Computed values

Co1 Cu1 O4 [I4<sub>1</sub>md, no. 109], cell parameters taken from IrCuO<sub>4</sub>; PBEsol; elastic stiffness coefficient c<sub>13</sub>: 53.21 GPa; elastic stiffness coefficient c<sub>33</sub>: 170.9 GPa; elastic stiffness coefficient c<sub>44</sub>: 38.96 GPa; max. atomic spin moment m<sub>s</sub>: 1.001 μB; ν<sub>VRH</sub>: 0.268; isotropic aggregate V<sub>P</sub>: 5.478 km/s